Relaxed structures from a DFT study of Al on Ti's site next to Y on Ti's site in TiO2 (I41/amd)

They can include metastable forms and reference structures, such as a clean host or a free molecule. Learned potentials proposed many of the starting structures, and made any amorphous part.

A periodic cell (AlO108Ti52Y), relaxed in HSE06:
162
Lattice="-3.7593 7.5187 9.5863 -7.5187 3.7593 -9.5863 -13.1577 -1.8797 4.7931" pbc="T T T"
Ti -9.413 3.896 -7.086
O -11.296 3.808 -6.741
O -7.536 3.794 -6.746
O -13.178 3.73 -5.209
O -9.41 3.82 -5.148
Ti -15.068 3.765 -4.829
Ti -11.315 3.758 -4.764
Ti -7.513 3.758 -4.773
O -3.777 1.948 -4.453
O -18.845 1.867 -4.396
O -15.065 1.858 -4.391
O -11.274 1.884 -4.376
O -7.529 1.88 -4.372
O -11.329 5.647 -4.378
O -7.509 5.65 -4.368
O -11.221 7.55 -2.873
O -15.028 3.737 -2.841
O -18.812 3.755 -2.835
O -11.291 3.771 -2.81
O -7.515 3.764 -2.808
Ti -18.823 1.88 -2.407
Ti -15.043 1.875 -2.418
Ti -11.282 1.919 -2.396
Ti -7.517 1.88 -2.389
Ti -3.756 1.929 -2.438
Ti -15.032 5.598 -2.433
Ti -7.53 5.646 -2.392
Ti -11.284 5.726 -2.415
O -16.937 1.871 -2.015
O -13.162 1.871 -1.996
O -9.4 1.883 -1.985
O -5.635 1.885 -1.991
O -16.913 5.631 -1.985
O -13.153 5.635 -1.964
O -9.412 5.638 -1.986
O -15.042 1.918 -0.45
O -18.811 1.909 -0.435
O -11.288 1.883 -0.429
O -7.522 1.875 -0.425
O -3.759 1.867 -0.439
O -7.534 5.649 -0.426
O -18.798 5.654 -0.425
O -15.035 5.658 -0.434
O -11.293 5.681 -0.418
O -11.539 9.398 -0.35
Ti -16.925 1.883 -0.042
Ti -13.172 1.883 -0.02
Ti -9.406 1.881 -0.014
Ti -5.631 1.874 -0.013
Ti -20.674 5.625 -0.013
Ti -16.912 5.635 -0.008
Ti -13.167 5.626 0.008
Ti -9.422 5.644 -0.012
Ti -5.651 5.639 -0.018
O -13.196 -0.001 0.387
O -9.423 0 0.405
O -5.664 -0.001 0.431
O -16.923 3.791 0.41
O -13.158 3.757 0.417
O -9.421 3.762 0.396
O -5.642 3.754 0.388
O -16.939 7.519 0.45
O -9.441 7.538 0.394
Ti -13.295 9.404 0.446
O -1.924 0.033 0.544
O -13.192 7.485 0.55
O -16.916 1.908 1.946
O -13.167 1.854 1.954
O -9.423 1.879 1.957
O -5.632 1.883 1.961
O -1.875 1.935 2.016
O -20.693 5.645 1.981
O -16.918 5.642 1.987
O -13.172 5.577 2.024
O -9.416 5.645 1.955
O -5.669 5.636 1.956
O -16.945 9.401 2.035
O -9.483 9.404 1.953
O -13.183 9.401 2.23
Ti -13.168 -0.085 2.363
Ti -9.425 0.002 2.387
Ti -5.649 0.004 2.409
Ti -13.16 3.675 2.408
Ti -16.924 3.772 2.385
Ti -9.412 3.757 2.368
Ti -5.655 3.752 2.363
Ti -20.663 7.518 2.361
Ti -16.911 7.516 2.4
Ti -9.42 7.529 2.37
Ti -13.158 7.368 2.489
O -7.547 7.56 2.745
O -15.035 0.008 2.821
O -11.302 0.014 2.799
O -7.539 0.018 2.794
O -15.046 3.738 2.818
O -11.288 3.742 2.812
O -7.538 3.734 2.75
O -18.806 3.765 2.806
O -3.763 3.787 2.777
O -22.579 7.525 2.849
O -18.819 7.513 2.823
O -15.052 7.488 2.849
O -11.293 7.473 2.842
O -9.434 -0.048 4.35
O -5.651 3.715 4.323
O -9.409 3.751 4.347
O -13.176 -0.04 4.364
O -13.159 3.749 4.377
O -16.926 3.761 4.369
O -20.693 7.516 4.403
O -16.926 7.523 4.394
O -13.159 7.465 4.441
O -9.405 7.545 4.358
Ti -3.785 3.739 4.734
Ti -7.54 3.768 4.735
Ti -7.535 7.519 4.735
Ti -15.044 0.013 4.795
Ti -11.306 -0.001 4.779
Ti -15.053 3.762 4.777
Ti -11.282 3.761 4.79
Ti -22.455 7.527 4.756
Ti -18.752 7.53 4.801
Ti -15.037 7.522 4.821
Ti -11.263 7.513 4.821
O -7.491 5.641 5.03
O -7.572 1.819 5.14
O -3.784 5.638 5.123
O -15.043 1.881 5.204
O -11.284 1.877 5.205
O -18.808 5.635 5.186
O -15.054 5.638 5.202
O -11.245 5.632 5.233
O -7.438 7.651 6.647
O -7.428 3.632 6.65
O -15.022 3.772 6.759
O -11.266 3.754 6.771
O -18.785 7.515 6.759
O -15.038 7.524 6.774
O -11.26 7.515 6.786
Al -3.511 5.643 6.895
Ti -15.033 1.934 7.198
Ti -11.271 1.878 7.182
Ti -18.814 5.629 7.15
Ti -11.247 5.627 7.216
Ti -15.025 5.657 7.175
Y -7.291 5.642 7.284
O -13.148 1.899 7.608
O -16.923 5.63 7.556
O -13.154 5.639 7.609
O -9.427 5.633 7.712
O -4.929 5.645 8.091
O -15.039 1.866 9.15
O -18.811 5.67 9.109
O -15.054 5.653 9.139
O -11.32 5.625 9.215
O -7.507 5.634 9.439
Ti -16.945 5.663 9.512
Ti -9.457 5.641 9.628
Ti -13.189 5.655 9.577
O -13.197 3.756 10.018
O -16.865 5.615 11.492
O -13.186 5.64 11.561

A periodic cell (AlO108Ti52Y, charge -2), relaxed in HSE06:
162
Lattice="-3.7593 7.5187 9.5863 -7.5187 3.7593 -9.5863 -13.1577 -1.8797 4.7931" pbc="T T T"
Ti -9.414 3.757 -7.182
O -7.519 3.776 -6.766
O -11.277 3.782 -6.744
O -13.152 3.733 -5.2
O -9.399 3.742 -5.198
Ti -15.025 3.751 -4.781
Ti -7.524 3.762 -4.792
Ti -11.277 3.727 -4.712
O -18.775 1.879 -4.366
O -15.039 1.866 -4.36
O -7.522 1.878 -4.373
O -3.771 1.884 -4.367
O -7.493 5.634 -4.378
O -11.28 1.843 -4.347
O -11.28 5.509 -4.208
O -15.018 3.747 -2.809
O -18.743 3.753 -2.819
O -7.529 3.755 -2.812
O -11.288 3.664 -2.728
O -11.278 7.528 -2.517
Ti -18.793 1.879 -2.395
Ti -15.028 1.865 -2.384
Ti -11.292 1.886 -2.357
Ti -7.528 1.872 -2.397
Ti -3.759 1.878 -2.393
Ti -15.025 5.642 -2.402
Ti -7.53 5.646 -2.4
Ti -11.283 5.748 -2.309
O -9.396 1.828 -1.963
O -16.914 1.866 -1.966
O -5.645 1.867 -1.988
O -16.874 5.646 -1.978
O -13.176 1.825 -1.944
O -13.17 5.611 -1.934
O -9.385 5.607 -1.948
O -18.798 1.874 -0.417
O -15.046 1.876 -0.397
O -11.284 1.859 -0.382
O -7.52 1.854 -0.423
O -3.772 1.879 -0.415
O -18.761 5.643 -0.447
O -15.037 5.655 -0.396
O -7.515 5.672 -0.417
O -11.277 9.448 -0.409
O -11.276 5.612 -0.334
Ti -16.923 1.879 0.007
Ti -13.171 1.873 0.045
Ti -9.402 1.855 0.003
Ti -5.647 1.868 -0.012
Ti -1.884 1.875 -0.006
Ti -20.618 5.642 -0.039
Ti -16.895 5.647 -0.001
Ti -13.162 5.638 0.029
Ti -9.398 5.638 0.015
Ti -5.652 5.65 -0.008
Ti -13.133 9.403 -0.006
Ti -9.423 9.401 -0.009
O -9.37 -0.014 0.422
O -5.618 -0.016 0.414
O -1.915 -0.001 0.426
O -9.381 3.748 0.401
O -16.916 3.762 0.42
O -13.175 3.761 0.423
O -5.683 3.756 0.356
O -16.918 7.524 0.422
O -13.149 7.528 0.429
O -9.4 7.526 0.421
O -13.162 0.008 0.478
O -16.936 1.884 1.982
O -13.171 1.912 1.996
O -9.425 1.862 1.969
O -5.664 1.866 1.95
O -1.858 1.875 1.965
O -20.697 5.637 1.951
O -16.924 5.645 1.978
O -9.422 5.648 1.975
O -5.677 5.646 1.952
O -13.179 5.652 1.99
O -16.911 9.401 1.98
O -13.157 9.408 1.988
O -9.409 9.402 1.983
Ti -5.633 3.752 2.327
Ti -13.149 -0.048 2.448
Ti -9.387 -0.012 2.404
Ti -5.621 -0.012 2.403
Ti -13.159 3.744 2.399
Ti -9.396 3.75 2.359
Ti -16.923 3.764 2.394
Ti -20.749 7.515 2.4
Ti -16.941 7.525 2.401
Ti -13.175 7.52 2.399
Ti -9.402 7.523 2.394
O -3.76 3.77 2.585
O -7.593 3.754 2.726
O -15.054 0.034 2.834
O -11.254 0.036 2.841
O -7.507 0.002 2.823
O -18.806 3.776 2.805
O -15.055 3.777 2.812
O -11.304 3.774 2.807
O -22.565 7.543 2.812
O -18.801 7.522 2.819
O -15.044 7.527 2.819
O -11.285 7.527 2.818
O -7.524 7.515 2.816
O -5.79 3.75 4.23
O -9.422 3.762 4.348
O -13.15 -0.01 4.417
O -9.378 -0.026 4.381
O -16.928 3.749 4.371
O -13.165 3.767 4.379
O -20.685 7.505 4.366
O -16.923 7.521 4.373
O -13.163 7.513 4.38
O -9.403 7.527 4.372
Ti -11.261 -0.004 4.795
Ti -15.048 3.77 4.78
Ti -11.29 3.774 4.773
Ti -7.564 3.762 4.756
Y -3.753 3.813 4.828
Ti -18.808 7.514 4.776
Ti -15.046 7.506 4.801
Ti -11.284 7.521 4.785
Ti -7.523 7.517 4.794
O -15.011 1.877 5.153
O -11.253 1.882 5.19
O -7.536 1.87 5.214
O -18.779 5.648 5.21
O -15.057 5.632 5.199
O -11.279 5.646 5.199
O -7.528 5.643 5.201
O -3.763 5.827 5.437
O -15.008 3.761 6.745
O -11.232 3.773 6.749
O -7.487 3.758 6.745
O -18.801 7.506 6.778
O -15.052 7.472 6.775
O -11.272 7.514 6.764
O -7.509 7.523 6.768
Ti -15.017 1.881 7.121
Ti -11.256 1.884 7.149
Ti -18.787 5.642 7.202
Ti -15.034 5.643 7.206
Ti -11.245 5.636 7.188
Ti -7.438 5.633 7.189
Al -3.758 5.705 7.29
O -13.069 1.882 7.511
O -16.922 5.585 7.648
O -13.148 5.62 7.61
O -9.385 5.645 7.607
O -5.625 5.67 7.606
O -14.875 1.877 9.023
O -11.264 5.64 9.159
O -7.504 5.616 9.156
O -18.808 5.67 9.172
O -15.026 5.665 9.173
Ti -13.15 5.628 9.576
Ti -9.381 5.638 9.561
Ti -16.919 5.653 9.645
O -13.136 3.76 9.997
O -13.163 5.637 11.563
O -16.912 5.707 11.73

A periodic cell (AlO108Ti52Y), relaxed in DD-r2SCAN (16.6% exact exchange):
162
Lattice="-3.7584 7.5168 9.5413 -7.5168 3.7584 -9.5413 -13.1544 -1.8792 4.7706" pbc="T T T"
Ti -9.403 3.894 -7.047
O -11.285 3.804 -6.713
O -7.526 3.796 -6.717
O -13.167 3.73 -5.174
O -9.401 3.822 -5.112
Ti -15.057 3.762 -4.804
Ti -11.305 3.759 -4.736
Ti -7.503 3.758 -4.746
O -18.835 1.866 -4.38
O -15.055 1.858 -4.376
O -11.261 1.885 -4.359
O -7.522 1.88 -4.355
O -3.766 1.946 -4.435
O -11.318 5.648 -4.36
O -7.498 5.648 -4.352
O -15.018 3.735 -2.82
O -18.799 3.754 -2.812
O -11.281 3.772 -2.785
O -7.505 3.763 -2.784
O -11.213 7.553 -2.847
Ti -18.812 1.879 -2.394
Ti -15.032 1.873 -2.404
Ti -11.272 1.918 -2.38
Ti -7.507 1.88 -2.375
Ti -3.748 1.928 -2.424
Ti -15.022 5.597 -2.419
Ti -7.521 5.645 -2.379
Ti -11.275 5.726 -2.4
O -16.926 1.868 -2.01
O -13.151 1.87 -1.991
O -9.39 1.882 -1.979
O -5.626 1.886 -1.985
O -16.901 5.628 -1.98
O -13.143 5.635 -1.959
O -9.401 5.637 -1.981
O -18.798 1.906 -0.423
O -15.031 1.917 -0.439
O -11.278 1.88 -0.417
O -7.512 1.875 -0.413
O -3.749 1.866 -0.427
O -7.525 5.647 -0.414
O -18.785 5.653 -0.414
O -15.024 5.657 -0.422
O -11.283 5.678 -0.407
O -11.516 9.396 -0.351
Ti -16.913 1.885 -0.039
Ti -13.162 1.88 -0.016
Ti -9.396 1.879 -0.011
Ti -5.621 1.873 -0.01
Ti -20.662 5.624 -0.011
Ti -16.9 5.636 -0.005
Ti -13.156 5.625 0.012
Ti -9.411 5.642 -0.01
Ti -5.642 5.636 -0.015
O -13.184 -0.004 0.382
O -9.41 -0.001 0.398
O -5.653 -0.001 0.425
O -16.912 3.789 0.403
O -13.147 3.755 0.411
O -9.412 3.761 0.389
O -5.632 3.753 0.382
O -16.924 7.518 0.442
O -9.434 7.536 0.386
Ti -13.279 9.401 0.45
O -1.909 0.03 0.538
O -13.174 7.486 0.543
O -16.905 1.907 1.945
O -9.482 9.402 1.95
O -13.156 1.851 1.955
O -9.415 1.878 1.957
O -5.622 1.882 1.962
O -1.871 1.934 2.015
O -20.681 5.644 1.98
O -16.905 5.641 1.986
O -13.165 5.576 2.022
O -9.404 5.644 1.955
O -5.663 5.635 1.957
O -16.934 9.399 2.034
O -13.166 9.398 2.234
Ti -13.157 -0.088 2.356
Ti -9.414 0.001 2.378
Ti -5.639 0.003 2.4
Ti -13.15 3.673 2.398
Ti -16.913 3.771 2.376
Ti -9.404 3.756 2.359
Ti -5.648 3.751 2.355
Ti -20.651 7.518 2.352
Ti -16.899 7.515 2.392
Ti -9.411 7.527 2.36
Ti -13.147 7.367 2.483
O -7.529 3.73 2.733
O -7.539 7.562 2.727
O -15.024 0.007 2.803
O -11.291 0.013 2.782
O -7.529 0.018 2.777
O -15.035 3.737 2.8
O -11.279 3.743 2.794
O -18.794 3.765 2.789
O -3.756 3.789 2.761
O -22.565 7.524 2.826
O -18.806 7.51 2.805
O -15.04 7.49 2.832
O -11.282 7.468 2.826
O -9.423 -0.048 4.339
O -9.4 3.749 4.335
O -5.643 3.713 4.312
O -9.396 7.546 4.345
O -13.165 -0.039 4.353
O -13.149 3.75 4.366
O -16.915 3.76 4.358
O -20.683 7.514 4.389
O -16.914 7.521 4.383
O -13.148 7.461 4.431
Ti -3.777 3.74 4.715
Ti -7.533 3.766 4.715
Ti -22.449 7.525 4.732
Ti -7.528 7.519 4.715
Ti -15.032 0.013 4.776
Ti -11.294 0 4.758
Ti -15.042 3.762 4.757
Ti -11.273 3.761 4.771
Ti -18.744 7.526 4.779
Ti -15.028 7.522 4.802
Ti -11.253 7.511 4.803
O -7.48 5.64 5.002
O -7.561 1.82 5.112
O -3.779 5.637 5.1
O -15.031 1.881 5.176
O -11.274 1.876 5.176
O -18.796 5.634 5.156
O -15.044 5.637 5.173
O -11.231 5.631 5.205
O -7.425 3.632 6.629
O -7.436 7.648 6.626
O -15.01 3.772 6.737
O -11.255 3.753 6.749
O -18.773 7.513 6.735
O -15.028 7.523 6.753
O -11.247 7.514 6.764
Al -3.505 5.641 6.868
Ti -18.802 5.628 7.12
Ti -15.011 5.655 7.145
Ti -15.022 1.934 7.166
Ti -11.26 1.876 7.151
Ti -11.228 5.625 7.186
Y -7.259 5.641 7.253
O -16.911 5.628 7.517
O -13.138 1.897 7.567
O -13.14 5.639 7.568
O -9.406 5.631 7.669
O -4.929 5.643 8.053
O -15.029 1.868 9.117
O -15.042 5.649 9.105
O -18.799 5.669 9.076
O -11.304 5.623 9.178
O -7.493 5.633 9.41
Ti -16.934 5.658 9.469
Ti -13.176 5.652 9.53
Ti -9.441 5.64 9.582
O -13.184 3.756 9.964
O -16.854 5.608 11.451
O -13.173 5.638 11.515

A periodic cell (AlO108Ti52Y, charge -2), relaxed in DD-r2SCAN (16.6% exact exchange):
162
Lattice="-3.7584 7.5168 9.5413 -7.5168 3.7584 -9.5413 -13.1544 -1.8792 4.7706" pbc="T T T"
Ti -9.412 3.76 -7.148
O -11.275 3.785 -6.718
O -7.517 3.777 -6.741
O -13.149 3.735 -5.169
O -9.396 3.745 -5.166
Ti -15.022 3.753 -4.759
Ti -7.522 3.764 -4.77
Ti -11.274 3.732 -4.689
O -18.769 1.881 -4.352
O -7.52 1.881 -4.359
O -3.77 1.886 -4.353
O -7.489 5.635 -4.363
O -11.277 1.848 -4.331
O -15.038 1.869 -4.346
O -11.277 5.513 -4.194
O -15.014 3.749 -2.789
O -18.738 3.755 -2.799
O -7.526 3.757 -2.792
O -11.286 3.671 -2.707
O -11.276 7.533 -2.494
Ti -18.789 1.881 -2.384
Ti -15.025 1.867 -2.373
Ti -7.526 1.875 -2.386
Ti -3.758 1.88 -2.382
Ti -15.019 5.643 -2.39
Ti -7.529 5.648 -2.388
Ti -11.29 1.889 -2.345
Ti -11.28 5.748 -2.296
O -9.394 1.831 -1.961
O -16.909 1.868 -1.963
O -5.643 1.868 -1.985
O -16.87 5.648 -1.975
O -13.172 1.828 -1.941
O -13.166 5.611 -1.931
O -9.384 5.607 -1.945
O -18.793 1.876 -0.408
O -15.042 1.877 -0.388
O -11.281 1.861 -0.373
O -7.518 1.855 -0.414
O -3.771 1.885 -0.406
O -18.755 5.644 -0.439
O -15.032 5.657 -0.388
O -7.514 5.676 -0.408
O -11.275 9.452 -0.401
O -11.273 5.61 -0.324
Ti -16.919 1.882 0.007
Ti -13.168 1.874 0.046
Ti -9.399 1.858 0.004
Ti -5.646 1.87 -0.013
Ti -1.883 1.877 -0.005
Ti -20.613 5.643 -0.039
Ti -16.89 5.648 -0.001
Ti -13.158 5.639 0.03
Ti -9.395 5.639 0.016
Ti -13.128 9.403 -0.006
Ti -9.422 9.401 -0.01
O -5.685 3.758 0.346
O -9.368 -0.011 0.414
O -5.614 -0.012 0.405
O -1.916 0.002 0.418
O -9.378 3.75 0.393
O -16.911 3.764 0.411
O -13.174 3.761 0.415
O -16.914 7.525 0.413
O -13.144 7.528 0.421
O -9.402 7.526 0.412
O -13.159 0.01 0.471
O -5.664 1.868 1.947
O -20.694 5.638 1.949
O -16.932 1.887 1.979
O -13.168 1.912 1.995
O -9.422 1.864 1.968
O -1.857 1.877 1.962
O -16.92 5.647 1.976
O -9.419 5.649 1.973
O -5.678 5.647 1.95
O -13.177 5.653 1.989
O -16.907 9.402 1.976
O -13.153 9.408 1.985
O -9.408 9.402 1.981
Ti -9.396 3.751 2.349
Ti -5.634 3.754 2.316
Ti -13.146 -0.045 2.437
Ti -9.385 -0.01 2.393
Ti -5.62 -0.009 2.392
Ti -13.158 3.746 2.388
Ti -16.92 3.766 2.383
Ti -20.744 7.516 2.389
Ti -16.937 7.527 2.389
Ti -13.172 7.522 2.389
Ti -9.4 7.524 2.384
O -3.759 3.773 2.563
O -7.59 3.755 2.708
O -15.049 0.036 2.813
O -11.252 0.038 2.82
O -7.505 0.004 2.804
O -18.802 3.778 2.785
O -15.052 3.779 2.792
O -11.301 3.776 2.786
O -22.564 7.545 2.793
O -18.799 7.522 2.798
O -15.041 7.529 2.8
O -11.282 7.527 2.799
O -7.522 7.517 2.796
O -5.788 3.749 4.217
O -9.421 3.764 4.333
O -13.146 -0.008 4.404
O -9.377 -0.023 4.367
O -16.924 3.749 4.358
O -13.162 3.771 4.365
O -20.682 7.504 4.353
O -16.92 7.524 4.36
O -13.161 7.514 4.367
O -9.401 7.528 4.359
Ti -7.562 3.763 4.733
Ti -11.259 -0.002 4.773
Ti -18.805 3.772 4.762
Ti -15.044 3.772 4.759
Ti -11.287 3.775 4.751
Y -3.752 3.817 4.807
Ti -18.805 7.515 4.753
Ti -15.043 7.509 4.78
Ti -11.282 7.522 4.763
Ti -7.521 7.518 4.771
O -15.004 1.88 5.122
O -11.249 1.885 5.158
O -7.535 1.872 5.182
O -18.773 5.649 5.179
O -15.055 5.635 5.169
O -11.275 5.647 5.168
O -7.526 5.644 5.17
O -3.762 5.828 5.411
O -15.003 3.763 6.72
O -11.229 3.774 6.724
O -7.484 3.76 6.72
O -11.27 7.515 6.739
O -7.507 7.523 6.743
O -18.796 7.507 6.752
O -15.049 7.475 6.751
Ti -15.012 1.883 7.087
Ti -11.251 1.887 7.116
Ti -18.782 5.642 7.168
Ti -15.031 5.644 7.173
Ti -11.242 5.638 7.155
Ti -7.435 5.634 7.155
Al -3.757 5.706 7.257
O -13.067 1.885 7.471
O -16.917 5.585 7.606
O -13.144 5.622 7.567
O -9.381 5.647 7.564
O -5.62 5.672 7.564
O -14.871 1.878 8.988
O -11.261 5.642 9.123
O -7.501 5.615 9.119
O -18.803 5.672 9.136
O -15.023 5.666 9.138
Ti -13.146 5.63 9.531
Ti -9.377 5.64 9.516
Ti -16.914 5.653 9.602
O -13.132 3.762 9.943
O -13.16 5.638 11.516
O -16.907 5.705 11.682

A periodic cell (AlO108Ti52Y), relaxed in r2SCAN:
162
Lattice="-3.7774 7.5549 9.5809 -7.5549 3.7774 -9.5809 -13.221 -1.8887 4.7904" pbc="T T T"
Ti -9.451 3.915 -7.075
O -11.343 3.822 -6.744
O -7.565 3.818 -6.748
O -13.234 3.749 -5.192
O -9.449 3.842 -5.13
Ti -15.134 3.783 -4.824
Ti -11.363 3.778 -4.755
Ti -7.541 3.776 -4.767
O -3.784 1.954 -4.456
O -18.931 1.876 -4.402
O -15.13 1.868 -4.397
O -11.317 1.894 -4.382
O -7.561 1.889 -4.377
O -11.375 5.678 -4.381
O -7.535 5.676 -4.373
O -11.266 7.593 -2.854
O -18.894 3.773 -2.821
O -15.094 3.755 -2.828
O -11.339 3.791 -2.794
O -7.542 3.781 -2.793
Ti -18.907 1.887 -2.405
Ti -15.108 1.883 -2.415
Ti -11.329 1.93 -2.391
Ti -7.545 1.888 -2.384
Ti -3.766 1.938 -2.432
Ti -15.097 5.625 -2.428
Ti -7.559 5.673 -2.389
Ti -11.331 5.76 -2.411
O -17.012 1.876 -2.023
O -13.218 1.879 -2.002
O -9.438 1.891 -1.992
O -5.654 1.895 -1.996
O -16.986 5.658 -1.991
O -13.21 5.663 -1.97
O -9.449 5.663 -1.993
O -18.893 1.915 -0.421
O -15.107 1.927 -0.438
O -11.335 1.888 -0.416
O -7.55 1.885 -0.411
O -3.768 1.876 -0.425
O -18.88 5.682 -0.412
O -15.1 5.684 -0.42
O -11.341 5.708 -0.405
O -7.563 5.676 -0.412
O -11.578 9.443 -0.355
Ti -16.999 1.893 -0.04
Ti -13.229 1.89 -0.017
Ti -9.444 1.889 -0.011
Ti -5.649 1.883 -0.009
Ti -20.767 5.652 -0.011
Ti -16.986 5.664 -0.005
Ti -13.222 5.654 0.012
Ti -9.46 5.671 -0.01
Ti -5.671 5.666 -0.015
O -13.252 -0.006 0.381
O -9.456 -0.001 0.396
O -5.682 -0.001 0.424
O -16.998 3.808 0.402
O -13.212 3.773 0.41
O -9.461 3.78 0.387
O -5.661 3.773 0.381
O -17.009 7.555 0.441
O -9.482 7.574 0.384
O -1.919 0.031 0.537
O -13.242 7.523 0.541
Ti -13.344 9.45 0.455
O -16.991 1.916 1.956
O -13.223 1.86 1.966
O -9.463 1.887 1.968
O -5.65 1.891 1.974
O -1.882 1.945 2.028
O -13.233 5.603 2.034
O -20.787 5.671 1.992
O -16.991 5.669 1.998
O -9.451 5.673 1.966
O -5.694 5.664 1.969
O -17.02 9.446 2.046
O -9.537 9.45 1.959
O -13.23 9.446 2.249
Ti -13.223 -0.093 2.365
Ti -9.461 0 2.388
Ti -5.668 0.002 2.41
Ti -13.216 3.688 2.408
Ti -16.999 3.789 2.386
Ti -9.451 3.775 2.368
Ti -5.678 3.769 2.366
Ti -20.754 7.555 2.36
Ti -16.984 7.553 2.4
Ti -9.458 7.566 2.368
Ti -13.213 7.402 2.492
O -7.567 3.749 2.741
O -7.578 7.604 2.734
O -15.1 0.007 2.812
O -11.348 0.015 2.79
O -7.567 0.02 2.785
O -18.889 3.784 2.798
O -15.112 3.755 2.809
O -11.336 3.763 2.802
O -3.775 3.811 2.769
O -18.901 7.547 2.813
O -15.116 7.529 2.839
O -11.339 7.504 2.834
O -22.68 7.562 2.834
O -5.673 3.731 4.334
O -9.471 -0.05 4.36
O -13.232 -0.04 4.375
O -17.001 3.778 4.38
O -13.215 3.768 4.388
O -9.448 3.768 4.356
O -20.786 7.552 4.412
O -16.998 7.559 4.405
O -9.444 7.584 4.366
O -13.214 7.498 4.452
Ti -7.573 3.786 4.737
Ti -3.798 3.759 4.732
Ti -22.56 7.564 4.748
Ti -7.567 7.557 4.736
Ti -15.108 0.013 4.797
Ti -11.352 0 4.778
Ti -15.119 3.781 4.777
Ti -11.331 3.78 4.79
Ti -11.31 7.549 4.822
Ti -18.836 7.565 4.799
Ti -15.103 7.56 4.822
O -7.518 5.669 5.022
O -7.6 1.831 5.131
O -3.8 5.666 5.122
O -15.106 1.891 5.196
O -11.329 1.886 5.194
O -18.891 5.663 5.175
O -15.119 5.665 5.191
O -11.287 5.659 5.223
O -7.462 3.653 6.66
O -7.474 7.685 6.657
O -15.085 3.792 6.769
O -11.312 3.773 6.781
O -18.867 7.551 6.767
O -15.105 7.561 6.783
O -11.304 7.551 6.796
Al -3.524 5.67 6.897
Ti -18.898 5.657 7.149
Ti -15.097 1.946 7.196
Ti -11.316 1.885 7.181
Ti -15.085 5.686 7.174
Ti -11.283 5.653 7.215
Y -7.296 5.67 7.287
O -16.997 5.655 7.545
O -13.204 1.906 7.595
O -13.206 5.669 7.595
O -9.45 5.66 7.697
O -4.966 5.672 8.072
O -18.895 5.697 9.117
O -15.117 5.677 9.146
O -15.104 1.877 9.158
O -11.36 5.65 9.219
Ti -17.021 5.687 9.505
O -7.532 5.662 9.451
Ti -13.243 5.682 9.569
Ti -9.487 5.669 9.622
O -13.25 3.775 10.002
O -16.936 5.635 11.503
O -13.24 5.667 11.566
